Calculated properties

Ni$_{2}$Co$_{3}$Fe$_{2}$ [R3m], (11$\bar{2}$0) face, 3.7 Å film by optPBE-vdW (remark: doubtful: it includes the strain energy of another functional's geometry) => E$_{surf}$ 2.39 J m-2
PbAgSeF [P4/nmm], (100) face, 12.3 Å film by PET-MAD-S 1.6 (machine-learned potential) => E$_{surf}$ 0.45 J m-2